DFT results

Task: estimate the HSE06 on r2SCAN geometries result for a Zn atom (bonded to 3 O at 1.85 to 1.91 Å) in low-density a-InGaZnO4 model with ρ = 5.24 g·cm⁻³ (defect-free, quenched sample 1) (remark: such values missed their lab check; a learned potential made the glass).
Answer: quadrupole coupling C_Q of ⁶⁷Zn 53.4 MHz